{"compound": "pristine α-Al2O3(1-102)", "system": "surface Al atom (bonded to 5 O, and to F of the adsorbate; level with the adsorbate-free surface's top heavy atom) beside reacted HF (split into F (on Al) and H (on O)), surface concentration Γ = 0.82 nm⁻²", "method": "r2SCAN ΔSCF on r2SCAN+rVV10 geometries", "remark": "its lab check passed, but had no case like this; its calibration, in a metal, may not carry over; other products may be lower", "Al 2p3/2 core ionization energy (relative to the vacuum level of the surface with no adsorbate, calibrated using one experimental peak) [eV]": 79.21}
{"compound": "bare AlN(10-10)", "system": "surface Al atom (bonded to 3 N, and to Cl of the adsorbate; level with the adsorbate-free surface's top heavy atom) beside reacted SiHCl3 (split into Cl2HSi (on Al and N) and Cl (on Al)), coverage 1.08 per nm²", "method": "PBEsol ΔSCF on r2SCAN+rVV10 geometries", "remark": "its lab check passed, but had no case like this; its calibration, in a metal, may not carry over; other products may be lower", "Al 2p3/2 core ionization energy (relative to the vacuum level of the surface with no adsorbate, calibrated using one experimental peak) [eV]": 78.64}
{"compound": "bare Al(111)", "system": "surface Al atom (bonded to 9 Al, and to Ta of the adsorbate; 0.1 Å below the adsorbate-free surface's top heavy atom; one of 2 alike) beside the adsorbed product of the step TaCl5 → TaCl4* + Cl*, coverage 0.91 per nm²", "method": "RPBE ΔSCF on r2SCAN+rVV10 geometries", "remark": "its lab check passed, but had no case like this; the product may have lower forms", "Al 2p3/2 BE (vs. E_F, one-point calibration to experiment) [eV]": 72.44, "Al 2p3/2 BE shift from the substrate signal [eV]": -0.21}